Computed values

Sc3SnO (P4/mbm), (100) surface plane, 12.3 Å thin film | DFT-r2SCAN | mean distance to the closest neighbouring atom: 2.330 Å | geometric slab thickness excluding atomic radii: 11.65 Å | shortest interatomic distance d_min: 2.011 Å
Hg3InGa2Te3I3 (P31m) | DFT (LDA) | formation energy from the elements: -0.5 eV atom⁻¹
Ca2Pt3Cu (R-3m) | SevenNet-0 (machine-learned potential) | cell volume per atom: 19 Å³ per atom
Sc2PtSn (P4/mmm), (110) surface, 4.6 Å film | vdW-DF | density of states N(E) averaged over approximately EF ± 0.2 eV: 0.864 states/eV per atom